Simulation summary

crystal, symmetry, system, functional, remark, Cauchy shear stress τ under 14% shear deformation [GPa], Cauchy shear stress τ under 17.5% shear deformation [GPa], Cauchy shear stress τ under 21% shear deformation [GPa], Cauchy shear stress τ under 24.5% shear deformation [GPa], Cauchy shear stress τ under 28% shear deformation [GPa], Cauchy shear stress τ under 31.5% shear deformation [GPa]
platinum dialuminide, No. 225, "fluorite-type structure, in shear on (110) along [1-10], other stresses relaxed", RPBE, past the first instability in r2SCAN, 4.31, 5.30, 6.47, 7.74, 9.23, 10.9